compound  symmetry  system  method  result
BiSb3SeTe5  No. 8  -  rVV10  bulk elastic modulus 34 GPa
Ti2InGa  P4/mmm  -  HSE  calculated band gap 0.0 eV
Mg5CdTe6  Pm  -  HSE  volumetric mass density 4.066 g/cm³; average nearest-neighbor distance ⟨d_NN⟩ 2.801 Å; a 7.940 Å; cell length b 4.589 Å; unit-cell edge length c 11.51 Å; angle between the a and c axes of the conventional cell 103.3 deg
B3 BeTe  -  +2.25% [110]/[001] shear strain  GGA-PBEsol  lowest ω_opt(Γ) (< 0 if imaginary) 466.1 1/cm